1. ScRh3Zn2 (space group P-3m1): r2SCAN DOS at the Fermi level 0.41 per eV per atom
2. Ba2LaAg2TaO8 (space group P4/mmm): r2SCAN minimum tantalum–oxygen bond distance d_min 1.93 Å, minimum silver–oxygen bond distance d_min 2.06 Å, minimum lanthanum–oxygen bond distance d_min 2.57 Å, minimum barium–oxygen bond distance d_min 2.94 Å
3. LaRh2Sb (space group Pnma): r2SCAN R(450 nm) 47 %, R(550 nm) 50 %, R(633 nm) 51 %, R(650 nm) 51 %
4. Mn2CrSi (space group Fm-3m): r2SCAN magnetic moment on the manganese atom 3.52 μ_B, magnetic moment on the chromium atom -3.03 μ_B
5. FrY(SeO4)2 (space group P-3): r2SCAN electron effective mass in the ab plane 0.59 m0, c-axis electron effective mass 0.66 m0
6. KC4O2F2 (space group P2/c): r2SCAN shifted to the HSE06 gap static refractive index n(0) 1.60, ε∞ 2.57, RI at 589 nm 1.63, Δn (long-wavelength limit) 0.144, refractive-index anisotropy at 589 nm 0.165, Abbe's number 30
7. Ni3Mn2W(PO4)6 (space group P1): r2SCAN+U average volume per atom 12 Å³/atom
8. AlSe (space group R3m): r2SCAN+rVV10 average atomic basin volume of aluminum from Bader analysis 9.5 Å^3, average atomic basin volume of selenium from Bader analysis 37.2 Å^3
9. Sc3Pd5Zn (space group P6_3/mcm): r2SCAN bare plasma frequency ωpl 4.50 eV, vF,rms 5.27 ×10⁵ m/s, product of resistivity and mean free path 13.3 ×10⁻¹⁶ Ω m², ωp,min 4.46 eV, maximum plasma energy ħω_p 4.57 eV, figure of merit ρλ along the optimal transport axis 13.1 ×10⁻¹⁶ Ω m²
10. Zr2Pd9Au (space group P4/mmm): r2SCAN partial DOS of Zr 4d states at EF per eV and Zr atom 0.23, partial DOS of Pd 4d states at EF per eV and Pd atom 0.22, partial DOS of Au 5d states at EF per eV and Au atom 0.17
11. C6H14O2S2 (space group P-1): r2SCAN+rVV10 dE_g/dP -66.4 meV/GPa, theoretical band gap volume deformation potential 0.80 eV, theoretical aV (lowest direct gap) 0.77 eV, bulk modulus 12.1 GPa
12. Cs4HClF2 (space group P2/m): HSE06 theoretical Eg^dir 4.48 eV, theoretical electronic band gap Eg with SOC included 4.37 eV
13. NaLiBaSn (space group F-43m): r2SCAN minimum lithium–barium bond distance d_min 3.32 Å, minimum sodium–barium bond distance d_min 3.32 Å, minimum sodium–tin bond distance d_min 3.32 Å
14. YAg3F7 (space group Cm): r2SCAN saturation magnetization 0.070 T, P(EF) -100 %
15. LaMg6Zn6 (space group Immm): r2SCAN absorption cross section per unit volume of a small sphere in water from 400 to 700 nm 10 μm²/μm³, absorption cross section per unit volume of a small sphere in water from 700 to 1350 nm 2.6 μm²/μm³
16. Ag2BiCl6 (space group P4_2/mnm): r2SCAN+rVV10 saturation magnetization 0.049 T, P(EF) -61 %
17. La2Ce3YN6 (space group C2/m): r2SCAN minimum cerium–nitrogen bond distance d_min 2.47 Å, minimum yttrium–nitrogen bond distance d_min 2.51 Å, minimum lanthanum–nitrogen bond distance d_min 2.63 Å
18. HfAgB (space group P-3m1): r2SCAN real dielectric function ε1(633 nm) -9.8, ε″(633 nm) 17
19. KH2PO2 (space group C2/c): HSE06 theoretical band gap Eg 6.7 eV
20. Ba6PdP (space group C2/m): r2SCAN+rVV10 incompressibility 12 GPa
21. Li4GaSbO6 (space group C2): HSE06 theoretical Eg^dir 5.76 eV, theoretical electronic band gap Eg with SOC included 5.61 eV, theoretical minimum direct band gap with spin-orbit coupling 5.76 eV
22. KNiUS3 (space group Cmcm): r2SCAN partial DOS of Ni 3d states at EF per eV and Ni atom 0.42, partial DOS of U 6d states at EF per eV and U atom 0.076, partial DOS of U 5f states at EF per eV and U atom 0.87, partial DOS of S 3p states at EF per eV and S atom 0.059
23. MgIr2B2 (space group Fddd): r2SCAN Ir 5d PDOS per atom integrated over occupied states 8.0, barycentre of the filled part of the Ir 5d band referenced to the Fermi energy -3.86 eV, B 2p PDOS per atom integrated over occupied states 2.6, barycentre of the filled part of the B 2p band referenced to the Fermi energy -4.48 eV
24. Cu2As2O7 (space group C2/m): r2SCAN conduction-band effective mass 4.90 m0